Relaxed structures from a DFT study of Co on Ga's site in GaAl3P4 (P-43m)

They can include metastable forms and reference structures, such as a clean host or a free molecule. Learned potentials proposed many of the starting structures, and made any amorphous part.

A periodic cell (Al18CoGa5P24, atomic moments summing to 1.7 μB), relaxed in r2SCAN with forces of up to 0.24 eV/Å left:
48
Lattice="-5.4726 -5.4726 5.4726 -5.4726 5.4726 5.4726 -5.4726 0 -10.9453" pbc="T T T"
P -6.874 1.39 -6.828
Al -8.229 -2.792 -5.483
Ga -5.499 -0.003 -5.475
Al -8.23 2.801 -5.472
P -9.614 -4.231 -4.139
P -6.871 -1.392 -4.114
P -9.581 1.396 -4.116
P -4.115 1.368 -4.113
Al -10.945 -2.79 -2.759
Al -8.218 0.006 -2.753
Al -2.754 -0.007 -2.758
Al -10.938 2.799 -2.768
P -9.571 -1.39 -1.398
P -4.12 -1.362 -1.381
P -12.293 1.386 -1.406
P -6.848 1.363 -1.371
P -9.572 4.115 -1.362
P -15.077 -1.232 -1.339
Al -8.209 -2.741 -0.003
Ga -10.93 0.002 -0.023
Ga -5.482 -0.002 0.015
Al -8.207 2.737 -0.003
P -1.34 -1.225 1.333
P -12.293 -1.359 1.372
P -6.843 -1.393 1.391
P -9.565 1.364 1.369
P -4.125 1.386 1.397
P -6.84 4.117 1.353
Al -10.939 -2.739 2.739
Al -8.196 0.004 2.747
Al -10.951 2.733 2.727
Al -5.47 -2.792 2.755
Al -13.66 -0.006 2.751
Al -2.767 0.011 2.762
Al -5.474 2.799 2.759
P -6.81 -4.232 4.14
P -9.545 -1.391 4.107
P -4.116 -1.397 4.111
P -12.302 1.37 4.107
P -6.833 1.397 4.108
Co -5.471 -5.469 5.47
Al -8.188 -2.79 5.476
Ga -10.915 0.001 5.465
Ga -5.472 0.004 5.469
Al -8.182 2.801 5.463
P -6.826 -1.396 6.827
P -9.539 1.391 6.825
Al -8.177 0.005 8.177

A periodic cell (Al18CoGa5P24, atomic moments summing to 3.1 μB), relaxed in r2SCAN with forces of up to 0.15 eV/Å left:
48
Lattice="-5.4726 -5.4726 5.4726 -5.4726 5.4726 5.4726 -5.4726 0 -10.9453" pbc="T T T"
Al -8.184 0.001 -8.231
P -6.841 1.369 -6.837
Al -8.21 -2.74 -5.483
Ga -5.466 -0.003 -5.469
Al -8.213 2.745 -5.471
P -9.629 -4.119 -4.16
P -6.847 -1.37 -4.107
P -9.573 1.368 -4.105
Al -10.951 -2.742 -2.745
Al -5.474 -2.732 -2.741
Al -8.205 0.002 -2.736
Al -2.715 0.007 -2.717
Al -10.941 2.744 -2.746
P -6.852 -4.101 -1.384
P -9.572 -1.374 -1.38
P -4.104 -1.365 -1.374
P -12.312 1.369 -1.377
P -6.84 1.374 -1.37
P -9.571 4.108 -1.375
Al -8.207 -2.735 -0.003
Ga -10.94 -0.003 -0.008
Ga -5.475 -0.003 0.001
Al -8.207 2.743 -0.003
P -9.563 -4.101 1.377
P -12.311 -1.364 1.367
P -6.842 -1.374 1.373
P -9.575 1.375 1.364
P -4.104 1.371 1.372
P -6.843 4.11 1.367
Al -10.942 -2.733 2.734
Al -5.463 -2.742 2.738
Al -13.701 0.007 2.71
Al -8.21 0.003 2.729
Al -5.474 2.746 2.74
P -9.567 -1.371 4.098
P -4.089 -1.364 4.089
P -6.841 1.368 4.099
P -6.786 -4.119 4.154
P -4.16 4.127 4.159
Co -5.474 -5.469 5.472
Al -8.204 -2.74 5.476
Ga -10.947 -0.003 5.46
Ga -5.471 -0.001 5.469
Al -8.202 2.743 5.465
P -9.575 1.367 6.832
P -6.787 4.123 6.783
P -6.852 -1.362 6.85
Al -8.231 0 8.224

A periodic cell (Al18CoGa5P24, charge +2, atomic moments summing to 1.6 μB), relaxed in r2SCAN with forces of up to 0.26 eV/Å left:
48
Lattice="-5.4726 -5.4726 5.4726 -5.4726 5.4726 5.4726 -5.4726 0 -10.9453" pbc="T T T"
P -6.846 1.384 -6.838
Al -8.199 -2.751 -5.523
Ga -5.473 -0.014 -5.465
Al -8.192 2.751 -5.457
P -9.653 -4.218 -4.24
P -6.855 -1.392 -4.113
P -9.57 1.38 -4.126
P -4.091 1.36 -4.087
Al -10.972 -2.778 -2.784
Al -13.634 0.039 -2.765
Al -8.207 -0.007 -2.753
Al -10.901 2.782 -2.789
Al -2.746 -0.025 -2.709
Al -5.468 2.724 -2.738
P -9.562 -1.412 -1.416
P -4.131 -1.356 -1.351
P -12.276 1.409 -1.417
P -6.849 1.365 -1.368
P -9.569 4.127 -1.382
P -15.056 -1.204 -1.301
Al -8.21 -2.758 -0.002
Ga -10.907 0 -0.043
Ga -5.506 -0.002 0.034
Al -8.204 2.732 -0.002
P -12.28 -1.352 1.345
P -1.353 -1.194 1.3
P -6.853 -1.412 1.407
P -9.563 1.366 1.363
P -4.143 1.409 1.409
P -6.843 4.133 1.376
Al -13.669 -0.027 2.702
Al -8.207 -0.007 2.746
Al -10.95 2.723 2.729
Al -5.445 -2.777 2.779
Al -2.781 0.042 2.759
Al -5.511 2.783 2.782
P -9.562 -1.388 4.105
P -4.105 -1.367 4.104
P -12.327 1.363 4.079
P -6.843 1.38 4.12
P -6.775 -4.214 4.242
Al -8.217 2.753 5.449
Al -8.221 -2.747 5.514
Ga -10.939 -0.008 5.455
Ga -5.471 -0.001 5.47
Co -5.471 5.417 5.464
P -6.84 -1.366 6.835
P -9.568 1.386 6.836

A periodic cell (Al18CoGa5P24, charge +2, atomic moments summing to 3 μB), relaxed in r2SCAN with forces of up to 0.15 eV/Å left:
48
Lattice="-5.4726 -5.4726 5.4726 -5.4726 5.4726 5.4726 -5.4726 0 -10.9453" pbc="T T T"
P -6.787 -1.212 -9.623
P -6.872 1.385 -6.824
Al -8.205 -2.778 -5.497
Ga -5.499 -0.006 -5.461
Al -8.214 2.776 -5.446
P -9.627 -4.224 -4.15
P -6.864 -1.394 -4.107
P -9.582 1.384 -4.12
P -4.12 1.374 -4.111
Al -13.632 0.022 -2.783
Al -2.773 -0.011 -2.77
Al -10.966 -2.779 -2.745
Al -8.211 -0.002 -2.747
Al -5.474 2.733 -2.74
Al -10.9 2.771 -2.746
P -6.825 -4.094 -1.368
P -9.563 -1.397 -1.401
P -4.116 -1.347 -1.365
P -12.288 1.383 -1.402
P -6.848 1.368 -1.372
P -9.574 4.137 -1.361
Al -8.21 -2.751 -0.002
Ga -10.907 -0.003 -0.025
Ga -5.505 -0.01 0.016
Al -8.202 2.733 -0.003
P -6.852 -1.399 1.394
P -12.293 -1.342 1.357
P -9.561 1.372 1.367
P -4.134 1.383 1.394
P -6.836 4.143 1.352
Al -5.452 -2.781 2.742
Al -8.204 -0.002 2.741
Al -10.944 2.731 2.729
Al -5.51 2.774 2.736
Al -13.64 -0.01 2.758
Al -2.784 0.029 2.776
P -9.553 -1.392 4.098
P -4.113 -1.402 4.112
P -6.83 1.385 4.113
P -6.802 -4.226 4.159
Ga -10.912 0.003 5.448
Al -8.195 2.774 5.438
Al -8.217 -2.774 5.49
Ga -5.47 -0.005 5.468
Co -5.471 5.472 5.469
P -6.831 -1.398 6.827
P -9.543 1.386 6.825
P -9.629 -1.218 9.625

A periodic cell (Al18CoGa5P24, charge -2, atomic moments summing to 1.8 μB), relaxed in r2SCAN:
48
Lattice="-5.4726 -5.4726 5.4726 -5.4726 5.4726 5.4726 -5.4726 0 -10.9453" pbc="T T T"
P -6.828 -1.33 -9.585
P -6.834 1.371 -6.852
P -9.573 -1.365 -6.84
Ga -5.469 0.001 -5.492
Al -8.228 2.76 -5.526
Al -8.259 -2.775 -5.436
P -9.648 -4.159 -4.168
P -6.85 -1.359 -4.117
P -9.576 1.389 -4.109
Al -10.917 -2.769 -2.791
Al -10.993 2.76 -2.758
Al -5.481 -2.717 -2.735
Al -8.224 0.008 -2.746
Al -2.693 0.062 -2.694
P -6.847 -4.098 -1.369
P -9.591 -1.367 -1.371
P -4.082 -1.374 -1.378
P -12.322 1.371 -1.362
P -6.844 1.38 -1.38
P -9.569 4.108 -1.394
Al -8.204 -2.712 0.001
Ga -10.96 0.004 0.002
Ga -5.453 0.002 -0.014
Al -8.211 2.757 -0.005
P -9.57 -4.097 1.362
P -12.327 -1.372 1.369
P -6.817 -1.361 1.37
P -9.573 1.381 1.375
P -4.098 1.366 1.359
P -6.851 4.104 1.386
Al -10.935 -2.717 2.73
Al -8.195 0.008 2.741
Al -2.718 -0.03 2.718
Al -13.72 0.06 2.685
Al -5.498 -2.775 2.783
Al -5.424 2.759 2.751
P -9.569 -1.357 4.114
P -6.838 1.386 4.102
P -6.771 -4.158 4.166
Al -8.163 -2.777 5.432
Ga -10.95 0.003 5.488
Ga -5.47 -0.011 5.47
Al -8.181 2.762 5.522
Co -5.466 5.38 5.463
P -6.846 -1.365 6.83
P -9.576 1.371 6.844
Al -8.222 -0.027 8.221
P -9.578 -1.338 9.573

A periodic cell (Al18CoGa5P24, charge -4), relaxed in r2SCAN with forces of up to 0.10 eV/Å left:
48
Lattice="-5.4726 -5.4726 5.4726 -5.4726 5.4726 5.4726 -5.4726 0 -10.9453" pbc="T T T"
Al -8.128 -0.074 -8.27
P -6.848 1.381 -6.85
P -9.55 -1.37 -6.848
Al -8.271 2.799 -5.553
Ga -10.937 -0.023 -5.47
Ga -5.471 0.028 -5.486
Al -8.287 -2.8 -5.407
P -9.698 -4.21 -4.2
P -12.175 4.224 -4.201
P -12.315 -1.369 -4.088
P -6.839 -1.36 -4.105
P -9.575 1.395 -4.101
Al -10.895 -2.791 -2.799
Al -11.027 2.786 -2.78
Al -5.463 -2.703 -2.713
Al -13.738 -0.069 -2.669
Al -8.216 0.022 -2.746
Al -2.64 0.076 -2.665
P -6.846 -4.09 -1.365
P -9.581 -1.355 -1.367
P -4.058 -1.358 -1.362
P -12.336 1.37 -1.359
P -6.832 1.389 -1.364
P -9.576 4.108 -1.377
Al -8.198 -2.699 0.008
Co -16.407 -0.003 -0.001
Ga -10.971 0.008 0.002
Ga -5.428 0.012 0.01
Al -8.203 2.771 0.007
P -9.556 -4.087 1.381
P -12.339 -1.358 1.376
P -6.815 -1.352 1.381
P -9.572 1.387 1.379
P -4.06 1.37 1.37
P -6.824 4.108 1.386
Al -10.939 -2.703 2.727
Al -13.758 0.077 2.674
Al -5.501 -2.79 2.81
Al -8.184 0.024 2.758
Al -5.373 2.785 2.787
P -9.561 -1.36 4.114
P -6.825 1.399 4.111
P -6.703 -4.207 4.208
Al -8.111 -2.795 5.416
Ga -10.927 0.027 5.498
Al -8.125 2.801 5.566
P -9.55 1.384 6.861
P -9.686 -1.256 9.677

A periodic cell (Al18CoGa5P24, charge -4, atomic moments summing to 1.8 μB), relaxed in r2SCAN:
48
Lattice="-5.4726 -5.4726 5.4726 -5.4726 5.4726 5.4726 -5.4726 0 -10.9453" pbc="T T T"
P -6.852 1.367 -6.856
Ga -5.475 0.024 -5.492
Al -8.221 2.777 -5.514
Co -10.928 5.379 -5.482
Al -8.246 -2.773 -5.426
P -9.647 -4.166 -4.166
P -6.849 -1.357 -4.109
P -9.585 1.392 -4.117
Al -10.905 -2.769 -2.771
Al -8.223 0.033 -2.756
Al -10.984 2.778 -2.751
Al -5.477 -2.736 -2.733
Al -13.695 -0.063 -2.718
Al -2.686 0.064 -2.7
P -6.845 -4.089 -1.366
P -9.574 -1.358 -1.381
P -4.082 -1.365 -1.387
P -12.323 1.368 -1.373
P -6.843 1.386 -1.373
P -9.565 4.11 -1.384
Al -8.209 -2.735 -0.001
Ga -10.959 0.015 -0.004
Ga -5.455 0.009 -0.006
Al -8.209 2.735 -0.002
P -9.576 -4.09 1.366
P -12.331 -1.362 1.378
P -6.839 -1.36 1.376
P -1.35 -1.33 1.351
P -9.577 1.386 1.373
P -4.091 1.362 1.362
P -6.846 4.109 1.374
Al -10.943 -2.737 2.728
Al -2.721 -0.067 2.713
Al -13.727 0.067 2.692
Al -5.434 2.77 2.739
Al -5.514 -2.771 2.769
Al -8.192 0.03 2.75
P -9.566 -1.36 4.102
P -4.103 -1.382 4.103
P -6.83 1.391 4.11
P -6.771 -4.171 4.164
Al -8.167 -2.771 5.421
Ga -10.938 0.023 5.482
Ga -5.472 -0.045 5.469
Al -8.19 2.78 5.51
P -6.843 -1.379 6.841
P -9.564 1.368 6.851
P -9.589 -1.346 9.577

A periodic cell (Al18CoGa5P24, charge -3, atomic moments summing to 1.6 μB), relaxed in r2SCAN with forces of up to 0.16 eV/Å left:
48
Lattice="-5.4726 -5.4726 5.4726 -5.4726 5.4726 5.4726 -5.4726 0 -10.9453" pbc="T T T"
P -6.807 -1.324 -9.608
P -6.849 1.368 -6.857
P -9.572 -1.379 -6.844
Ga -5.474 0.014 -5.496
Al -8.235 2.774 -5.529
Co -10.927 5.415 -5.474
Al -8.253 -2.779 -5.434
P -9.64 -4.162 -4.16
P -6.847 -1.355 -4.114
P -9.581 1.391 -4.111
Al -10.913 -2.777 -2.78
Al -8.223 0.02 -2.751
Al -10.998 2.772 -2.759
Al -5.477 -2.721 -2.734
Al -2.689 0.061 -2.697
P -6.839 -4.091 -1.364
P -9.583 -1.36 -1.375
P -4.083 -1.368 -1.382
P -12.328 1.364 -1.37
P -6.842 1.382 -1.375
P -9.568 4.107 -1.388
Al -8.209 -2.722 0
Ga -10.963 0.007 -0.003
Ga -5.451 0.003 -0.005
Al -8.208 2.752 -0.004
P -9.579 -4.091 1.364
P -12.334 -1.365 1.373
P -6.831 -1.363 1.371
P -9.576 1.384 1.371
P -4.088 1.361 1.362
P -6.847 4.106 1.379
Al -10.943 -2.719 2.728
Al -2.709 -0.062 2.704
Al -8.194 0.018 2.744
Al -13.724 0.065 2.692
Al -5.424 2.765 2.75
Al -5.503 -2.781 2.777
P -9.567 -1.36 4.106
P -6.837 1.388 4.107
P -6.772 -4.171 4.159
Al -8.157 -2.781 5.427
Ga -10.941 0.011 5.487
Ga -5.471 -0.025 5.468
Al -8.18 2.774 5.522
P -6.842 -1.376 6.839
P -9.566 1.366 6.849
Al -8.233 -0.059 8.234
P -9.608 -1.333 9.59

A periodic cell (Al18CoGa5P24, charge -1, atomic moments summing to 2.5 μB), relaxed in r2SCAN with forces of up to 0.19 eV/Å left:
48
Lattice="-5.4726 -5.4726 5.4726 -5.4726 5.4726 5.4726 -5.4726 0 -10.9453" pbc="T T T"
P -6.843 1.374 -6.847
Al -8.23 -2.753 -5.458
Ga -5.474 -0.001 -5.483
Al -8.229 2.755 -5.499
P -9.616 -4.141 -4.146
P -6.843 -1.37 -4.103
P -9.576 1.374 -4.107
Al -10.929 -2.755 -2.762
Al -10.968 2.755 -2.759
Al -5.469 -2.731 -2.736
Al -8.211 0.006 -2.743
Al -2.714 0.024 -2.718
P -6.841 -4.102 -1.372
P -9.574 -1.371 -1.376
P -4.096 -1.369 -1.372
P -12.32 1.375 -1.374
P -6.84 1.37 -1.369
P -9.572 4.104 -1.38
Al -8.208 -2.734 -0.003
Ga -10.952 0 -0.011
Ga -5.462 0.001 0.004
Al -8.207 2.747 -0.003
P -1.329 -1.327 1.328
P -9.575 -4.103 1.367
P -12.319 -1.368 1.366
P -6.84 -1.371 1.369
P -9.574 1.371 1.363
P -4.095 1.375 1.369
P -6.842 4.105 1.373
Al -10.946 -2.731 2.73
Al -13.701 0.025 2.711
Al -8.204 0.005 2.735
Al -2.715 -0.019 2.717
Al -5.485 -2.754 2.756
Al -5.447 2.755 2.753
P -6.799 -4.141 4.139
P -9.571 -1.371 4.097
P -4.097 -1.371 4.098
P -6.84 1.375 4.101
Co -5.471 -5.471 5.469
Al -8.184 -2.754 5.452
Ga -10.94 -0.002 5.474
Ga -5.472 -0.006 5.469
Al -8.186 2.755 5.494
P -6.845 -1.37 6.842
P -9.573 1.375 6.84
Al -8.227 -0.017 8.222
P -9.613 -1.327 9.611

A periodic cell (Al18CoGa5P24, charge +1, atomic moments summing to 0.9 μB), relaxed in r2SCAN with forces of up to 0.21 eV/Å left:
48
Lattice="-5.4726 -5.4726 5.4726 -5.4726 5.4726 5.4726 -5.4726 0 -10.9453" pbc="T T T"
P -9.575 -1.362 -6.841
P -6.843 1.383 -6.831
Al -8.201 -2.75 -5.521
Ga -10.938 0.022 -5.475
Ga -5.467 -0.005 -5.461
Al -8.189 2.776 -5.459
P -9.654 -4.214 -4.236
P -12.3 -1.361 -4.109
P -6.861 -1.385 -4.117
P -9.562 1.396 -4.12
Al -10.965 -2.771 -2.774
Al -13.644 0.035 -2.764
Al -10.907 2.8 -2.783
Al -8.203 0.007 -2.748
Al -2.733 -0.025 -2.709
P -9.561 -1.399 -1.41
P -4.133 -1.36 -1.363
P -12.281 1.405 -1.418
P -6.841 1.369 -1.364
P -9.563 4.122 -1.373
P -15.05 -1.226 -1.302
Al -8.202 -2.745 -0.004
Ga -10.913 0.012 -0.04
Ga -5.49 0.005 0.033
Al -8.199 2.745 -0.001
P -1.349 -1.217 1.302
P -9.554 -4.103 1.389
P -12.27 -1.355 1.356
P -6.843 -1.403 1.408
P -9.561 1.373 1.362
P -4.129 1.402 1.41
P -6.836 4.129 1.37
Al -10.931 -2.738 2.745
Al -13.67 -0.027 2.705
Al -8.199 0.009 2.743
Al -10.949 2.735 2.722
Al -5.44 -2.771 2.772
Al -2.759 0.04 2.758
Al -5.492 2.801 2.775
P -9.544 -1.383 4.107
P -12.323 1.368 4.079
P -6.839 1.398 4.115
P -6.763 -4.208 4.241
Al -8.208 -2.746 5.517
Ga -10.931 -0.001 5.453
Al -8.208 2.779 5.454
Co -5.466 5.425 5.466
P -9.559 1.386 6.833

A periodic cell (Al18CoGa5P24, charge +1, atomic moments summing to 2.4 μB), relaxed in r2SCAN with forces of up to 0.22 eV/Å left:
48
Lattice="-5.4726 -5.4726 5.4726 -5.4726 5.4726 5.4726 -5.4726 0 -10.9453" pbc="T T T"
P -6.795 -1.209 -9.592
P -6.874 1.396 -6.829
Al -8.227 -2.787 -5.493
Ga -5.506 -0.004 -5.469
Al -8.231 2.793 -5.46
P -9.628 -4.24 -4.12
P -6.869 -1.404 -4.109
P -9.577 1.384 -4.12
P -4.119 1.368 -4.116
Al -10.957 -2.771 -2.75
Al -13.631 0.026 -2.776
Al -8.21 0 -2.751
Al -2.772 -0.019 -2.769
Al -10.914 2.779 -2.76
Al -5.472 2.73 -2.742
P -9.565 -1.393 -1.399
P -4.12 -1.357 -1.368
P -12.289 1.389 -1.399
P -6.848 1.365 -1.373
P -9.578 4.125 -1.361
Al -8.209 -2.746 -0.003
Ga -10.916 0.003 -0.025
Ga -5.496 -0.003 0.016
Al -8.206 2.733 -0.003
P -12.294 -1.351 1.359
P -6.849 -1.396 1.394
P -9.564 1.367 1.368
P -4.131 1.387 1.389
P -6.835 4.128 1.352
Al -5.458 -2.774 2.749
Al -8.204 -0.002 2.745
Al -10.945 2.728 2.733
Al -5.497 2.779 2.748
Al -13.642 -0.017 2.761
Al -2.783 0.033 2.769
P -6.798 -4.242 4.126
P -9.547 -1.403 4.103
P -4.112 -1.392 4.112
P -12.297 1.369 4.11
P -6.836 1.385 4.11
Al -8.18 2.793 5.449
Al -8.191 -2.785 5.486
Ga -10.905 0.002 5.461
Ga -5.472 0.001 5.469
P -6.83 -1.391 6.827
P -9.539 1.398 6.829
P -9.624 -1.216 9.586
Co -10.942 0 10.942

A periodic cell (Al18CoGa5P24, charge +1, atomic moments summing to 3.7 μB), relaxed in r2SCAN with forces of up to 0.17 eV/Å left:
48
Lattice="-5.4726 -5.4726 5.4726 -5.4726 5.4726 5.4726 -5.4726 0 -10.9453" pbc="T T T"
P -6.783 -1.311 -9.628
P -9.565 -1.369 -6.847
P -6.845 1.374 -6.834
Al -8.203 -2.739 -5.487
Ga -5.474 -0.007 -5.463
Al -8.212 2.743 -5.46
P -9.625 -4.145 -4.154
P -6.849 -1.376 -4.1
P -9.573 1.364 -4.11
Al -10.964 -2.74 -2.742
Al -8.203 -0.001 -2.732
Al -2.74 -0.005 -2.736
Al -10.919 2.739 -2.742
Al -5.473 2.735 -2.74
P -6.843 -4.098 -1.378
P -9.57 -1.382 -1.385
P -4.107 -1.363 -1.365
P -12.308 1.376 -1.381
P -6.84 1.372 -1.367
P -9.574 4.118 -1.373
Al -8.208 -2.739 -0.003
Ga -10.931 -0.003 -0.014
Ga -5.481 -0.005 0.006
Co 0 0 -0.002
Al -8.206 2.737 -0.003
P -9.572 -4.099 1.371
P -12.307 -1.36 1.358
P -6.844 -1.382 1.379
P -9.573 1.373 1.362
P -4.11 1.378 1.376
P -6.84 4.121 1.365
Al -5.451 -2.739 2.736
Al -13.675 -0.005 2.727
Al -8.211 -0.001 2.726
Al -2.735 0.019 2.735
Al -10.943 2.734 2.731
Al -5.496 2.741 2.734
P -6.791 -4.146 4.149
P -9.566 -1.377 4.093
P -6.841 1.365 4.104
Al -8.212 -2.739 5.481
Ga -10.939 -0.005 5.454
Ga -5.471 -0.002 5.468
Al -8.203 2.742 5.454
P -6.85 -1.367 6.843
P -9.572 1.373 6.83
Al -8.207 0.02 8.202
P -9.636 -1.306 9.625

A periodic cell (Al36CoGa11P48, atomic moments summing to 1.8 μB), relaxed in r2SCAN:
96
Lattice="5.4726 10.9453 5.4726 5.4726 5.4726 -10.9453 -5.4726 10.9453 -5.4726" pbc="T T T"
P 1.324 17.675 -15.065
Al 0.006 13.724 -13.701
P 1.377 15.047 -12.299
Ga 0.002 10.955 -10.954
Al 2.742 13.674 -10.939
Ga 0.003 16.419 -10.939
Al 2.74 19.158 -10.946
P 4.106 9.56 -9.583
P 1.377 12.309 -9.571
P -1.365 15.043 -9.575
P 4.103 15.051 -9.576
P 1.375 17.793 -9.573
P 4.103 20.534 -9.58
Al 2.728 5.488 -8.207
Al 5.471 8.169 -8.229
Al 2.74 10.927 -8.211
Al 0.005 13.676 -8.206
Al 5.473 13.683 -8.212
Al 2.737 16.418 -8.207
Al 5.474 19.163 -8.213
Al 2.738 21.901 -8.214
P 6.843 9.566 -6.856
P 4.101 12.316 -6.851
P 6.836 15.061 -6.85
P 4.102 23.283 -6.861
P 4.1 6.844 -6.831
P 1.368 9.572 -6.839
P -1.368 12.31 -6.845
P 1.369 15.051 -6.839
P 9.603 17.701 -6.799
P 4.098 17.798 -6.849
P 1.366 20.528 -6.847
P 6.848 20.518 -6.842
Al 2.735 2.739 -5.475
Ga -0.002 5.48 -5.471
Al -2.749 8.246 -5.479
Al 2.738 8.21 -5.465
Ga 0.004 10.946 -5.469
Ga 5.48 10.953 -5.482
Al -2.771 13.625 -5.47
Al 2.736 13.681 -5.472
Al 8.241 13.74 -5.48
Ga -0.012 16.415 -5.47
Ga 5.466 16.425 -5.476
Al 8.225 19.122 -5.488
Al 2.731 19.158 -5.476
P 1.376 6.837 -4.093
P -1.358 9.574 -4.098
P 4.11 9.584 -4.103
P 1.371 12.32 -4.099
P 6.865 12.345 -4.115
P -1.391 15.028 -4.105
P 4.099 15.055 -4.107
P 9.622 15.156 -4.122
P 1.36 17.802 -4.093
P 6.834 17.796 -4.107
P 4.102 20.526 -4.113
Al 2.734 5.452 -2.731
Al 0.005 8.203 -2.732
Al 5.473 8.209 -2.737
Al -2.725 10.936 -2.725
Al 2.738 10.947 -2.736
Al 0 13.685 -2.733
Al 5.472 13.689 -2.742
Al -2.734 16.419 -2.735
Al 2.734 16.428 -2.736
Al 0.006 19.202 -2.72
Al 5.468 19.158 -2.739
Al 2.735 21.888 -2.745
P 1.361 4.083 -1.364
P -1.371 6.839 -1.372
P 4.095 6.841 -1.371
P 1.37 9.578 -1.371
P -1.367 12.32 -1.368
P 4.098 12.327 -1.376
P 1.367 15.062 -1.37
P 6.84 15.052 -1.372
P -1.366 17.81 -1.374
P 4.092 17.802 -1.37
P 1.347 20.602 -1.332
Ga -0.001 5.464 0
Al 2.734 8.21 -0.001
Ga 0.001 10.946 0
Ga 5.468 10.952 -0.006
Al 2.733 13.691 0.001
Ga 0 16.436 0.001
Co 0.004 21.883 -0.011
P 1.371 6.841 1.37
P 4.098 9.584 1.361
P 1.364 12.323 1.363
P 6.84 12.317 1.364
P 4.109 15.04 1.379
P 1.372 17.805 1.367
Al 2.734 10.959 2.729
Al 2.733 16.417 2.731
Al 5.459 13.64 2.758

A periodic cell (Al36CoGa11P48, charge +2), relaxed in r2SCAN:
96
Lattice="5.4726 10.9453 5.4726 5.4726 5.4726 -10.9453 -5.4726 10.9453 -5.4726" pbc="T T T"
Co 0.009 16.396 -16.404
Al 0.035 13.702 -13.694
P 1.364 15.06 -12.307
P 4.101 23.252 -12.315
Al 2.75 8.208 -10.895
Ga 0.007 10.966 -10.939
Al 2.744 13.694 -10.937
Ga 0.003 16.43 -10.934
Al 2.733 19.148 -10.947
Ga 5.472 21.882 -10.944
P 4.108 9.603 -9.575
P 1.37 12.33 -9.572
P -1.367 15.062 -9.574
P 4.103 15.064 -9.572
P 1.369 17.794 -9.569
P 6.862 17.796 -9.554
P 4.11 20.514 -9.58
Al 2.736 5.522 -8.212
Al -0.013 8.234 -8.193
Al 5.433 8.209 -8.22
Al -2.741 10.995 -8.209
Al 2.73 10.965 -8.199
Al 0.008 13.707 -8.206
Al 5.466 13.693 -8.213
Al 2.735 16.429 -8.202
Al 8.223 16.398 -8.193
Al 5.476 19.153 -8.199
Al 2.747 21.891 -8.222
P 6.843 9.56 -6.862
P 4.104 23.28 -6.863
P 4.102 6.85 -6.831
P 1.371 9.588 -6.839
P -1.36 12.323 -6.843
P 4.103 12.331 -6.84
P 1.369 15.068 -6.829
P 6.833 15.067 -6.837
P 4.092 17.804 -6.833
P 1.37 20.54 -6.847
P 6.864 20.503 -6.829
Al 2.752 2.762 -5.484
Ga 0.005 5.494 -5.465
Al 2.739 8.234 -5.464
Ga 0.01 10.958 -5.469
Ga 5.474 10.953 -5.489
Al -2.748 13.682 -5.511
Al 2.734 13.695 -5.465
Al 8.212 13.696 -5.512
Ga -0.018 16.427 -5.469
Ga 5.455 16.431 -5.471
Al 2.719 19.168 -5.47
Al -2.75 8.23 -5.436
P -4.216 12.223 -4.216
P 9.657 15.156 -4.195
P 1.371 6.858 -4.102
P -1.363 9.589 -4.108
P 4.115 9.596 -4.102
P 1.375 12.322 -4.103
P 6.864 12.332 -4.112
P -1.39 15.033 -4.102
P 4.097 15.068 -4.1
P 1.359 17.806 -4.079
P 6.823 17.799 -4.098
P 4.082 20.535 -4.094
Al 5.473 13.695 -2.752
Al 0.049 2.736 -2.722
Al -2.723 5.473 -2.722
Al 2.745 5.493 -2.741
Al 0.006 8.221 -2.728
Al 5.478 8.222 -2.737
Al -2.745 10.924 -2.745
Al 2.741 10.956 -2.736
Al -0.004 13.676 -2.738
Al 2.721 16.419 -2.723
Al -0.042 19.17 -2.73
P 1.369 4.131 -1.364
P -1.37 6.86 -1.369
P 4.104 6.858 -1.368
P 1.372 9.59 -1.368
P -1.384 12.318 -1.383
P 4.111 12.331 -1.379
P 1.364 15.04 -1.36
P 6.849 15.061 -1.388
P 4.08 17.808 -1.366
P 1.272 20.633 -1.283
Ga 0.001 5.502 0.003
Al 2.731 8.22 -0.005
Ga 0.003 10.947 0.004
Ga 5.472 10.958 -0.017
Al 2.745 13.68 0.006
P 1.371 6.862 1.372
P 4.107 9.594 1.362
P 6.845 12.326 1.352
P 4.116 15.03 1.392
P 1.371 17.778 1.373
Al 2.722 5.47 2.723
P 4.232 12.207 4.233
